{"formula": "α-quartz SiO2", "sg": "P3221", "case": "B on Si's site next to C on Si's site, in its lowest form at each charge", "xc": "DFT-HSE06", "remark": "the pair may not be bound; the supercell may bias an open shell's anisotropy; its two charges lie on unlike sites or axes; not checked against measurements", "Fermi level above E_V at which the stable charge state changes between 0 and -1, for a hydrostatic volume change of -1.5% [eV]": 3.227, "Fermi level above E_V at which the stable charge state changes between 0 and -1, for a hydrostatic volume change of +1.5% [eV]": 3.482, "ε(0/-1) − E_VBM at -2% biaxial (001) strain [eV]": 3.154, "ε(0/-1) − E_VBM at +2% biaxial (001) strain [eV]": 3.576, "CTL (0/-1) from the valence band edge at -1% strain, [100] uniaxial loading, most favourable orientation [eV]": 3.318, "CTL (0/-1) from the valence band edge at +1% strain, [100] uniaxial loading, most favourable orientation [eV]": 3.420}
{"formula": "aluminum nitride AlN", "case": "N_i–Si_Al center, ground-state structure at each charge state q", "xc": "DFT-HSE06", "remark": "the pair may not be bound; not checked against measurements", "Fermi level above E_V at which the stable charge state changes between +2 and +1, for a hydrostatic volume change of -1.5% [eV]": 1.233, "Fermi level above E_V at which the stable charge state changes between +2 and +1, for a hydrostatic volume change of +1.5% [eV]": 1.306, "ε(+2/+1) − E_VBM at -2% biaxial (001) strain [eV]": 1.369, "ε(+2/+1) − E_VBM at +2% biaxial (001) strain [eV]": 1.092, "CTL (+2/+1) from the valence band edge at -1% strain, [100] uniaxial loading, most favourable orientation [eV]": 1.274, "CTL (+2/+1) from the valence band edge at +1% strain, [100] uniaxial loading, most favourable orientation [eV]": 1.221}
{"formula": "beta-Ga2O3", "sg": "C2/m", "case": "interstitial C, in its lowest form at each charge", "xc": "DFT-HSE06", "remark": "not checked against measurements", "Fermi level above E_V at which the stable charge state changes between +2 and 0, for a hydrostatic volume change of -1.5% [eV]": 3.425, "Fermi level above E_V at which the stable charge state changes between +2 and 0, for a hydrostatic volume change of +1.5% [eV]": 3.401, "ε(+2/0) − E_VBM at -2% biaxial (001) strain [eV]": 3.608, "ε(+2/0) − E_VBM at +2% biaxial (001) strain [eV]": 3.122, "thermodynamic transition level ε(+2/0) relative to the valence band maximum, uniaxial stress along [100] giving -1% strain [eV]": 3.461, "thermodynamic transition level ε(+2/0) relative to the valence band maximum, uniaxial stress along [100] giving +1% strain [eV]": 3.361}
{"formula": "hexagonal La2O3", "case": "Co_La center, ground-state structure at each charge state q", "xc": "DFT-HSE06", "remark": "the supercell may bias an open shell's anisotropy; not checked against measurements", "Fermi level above E_V at which the stable charge state changes between -1 and -2, for a hydrostatic volume change of -1.5% [eV]": 4.274, "Fermi level above E_V at which the stable charge state changes between -1 and -2, for a hydrostatic volume change of +1.5% [eV]": 4.130, "ε(-1/-2) − E_VBM at -2% biaxial (001) strain [eV]": 4.555, "ε(-1/-2) − E_VBM at +2% biaxial (001) strain [eV]": 3.742, "CTL (-1/-2) from the valence band edge at -1% strain, [100] uniaxial loading, most favourable orientation [eV]": 4.192, "CTL (-1/-2) from the valence band edge at +1% strain, [100] uniaxial loading, most favourable orientation [eV]": 4.147}
{"formula": "4H-SiC", "sg": "P63mc", "case": "Sc on Si's site, in its lowest form at each charge", "xc": "DFT-HSE06", "remark": "not checked against measurements", "Fermi level above E_V at which the stable charge state changes between 0 and -1, for a hydrostatic volume change of -1.5% [eV]": 0.510, "Fermi level above E_V at which the stable charge state changes between 0 and -1, for a hydrostatic volume change of +1.5% [eV]": 0.481, "ε(0/-1) − E_VBM at -2% biaxial (001) strain [eV]": 0.461, "ε(0/-1) − E_VBM at +2% biaxial (001) strain [eV]": 0.363, "CTL (0/-1) from the valence band edge at -1% strain, [100] uniaxial loading, most favourable orientation [eV]": 0.443, "CTL (0/-1) from the valence band edge at +1% strain, [100] uniaxial loading, most favourable orientation [eV]": 0.457}
{"formula": "magnesium oxide MgO", "case": "Hg_Mg center, ground-state structure at each charge state q", "xc": "DFT-HSE06", "remark": "the supercell may bias an open shell's anisotropy; not checked against measurements", "Fermi level above E_V at which the stable charge state changes between +1 and 0, for a hydrostatic volume change of -1.5% [eV]": 1.025, "Fermi level above E_V at which the stable charge state changes between +1 and 0, for a hydrostatic volume change of +1.5% [eV]": 0.983, "charge transition level ε(+1/0) relative to the VBM at -2% biaxial strain in the (001) plane, most favorable defect orientation [eV]": 1.141, "charge transition level ε(+1/0) relative to the VBM at +2% biaxial strain in the (001) plane, most favorable defect orientation [eV]": 1.009, "CTL (+1/0) from the valence band edge at -1% strain, [110] uniaxial loading, most favourable orientation [eV]": 1.015, "CTL (+1/0) from the valence band edge at +1% strain, [110] uniaxial loading, most favourable orientation [eV]": 0.967}
{"formula": "Si", "case": "Cl_i–V_Si center, ground-state structure at each charge state q", "xc": "DFT-HSE06", "remark": "the spin is unsure", "Fermi level above E_V at which the stable charge state changes between +1 and 0, for a hydrostatic volume change of -1.5% [eV]": 0.768, "Fermi level above E_V at which the stable charge state changes between +1 and 0, for a hydrostatic volume change of +1.5% [eV]": 0.744, "charge transition level ε(+1/0) relative to the VBM at +2% biaxial strain in the (001) plane, most favorable defect orientation [eV]": 0.611, "CTL (+1/0) from the valence band edge at -1% strain, [110] uniaxial loading, most favourable orientation [eV]": 0.719, "CTL (+1/0) from the valence band edge at +1% strain, [110] uniaxial loading, most favourable orientation [eV]": 0.709}
{"formula": "zincblende SiGe", "sg": "F-43m, No. 216", "case": "V_Si–P_Ge center, atomically ordered alloy, global-minimum geometry for each charge state q", "xc": "DFT-HSE06", "remark": "the spin is unsure; not checked against measurements", "Fermi level above E_V at which the stable charge state changes between 0 and -1, for a hydrostatic volume change of -1.5% [eV]": 0.480, "Fermi level above E_V at which the stable charge state changes between 0 and -1, for a hydrostatic volume change of +1.5% [eV]": 0.478, "charge transition level ε(0/-1) relative to the VBM at -2% biaxial strain in the (001) plane, most favorable defect orientation [eV]": 0.558, "charge transition level ε(0/-1) relative to the VBM at +2% biaxial strain in the (001) plane, most favorable defect orientation [eV]": 0.375, "CTL (0/-1) from the valence band edge at -1% strain, [110] uniaxial loading, most favourable orientation [eV]": 0.512, "CTL (0/-1) from the valence band edge at +1% strain, [110] uniaxial loading, most favourable orientation [eV]": 0.457}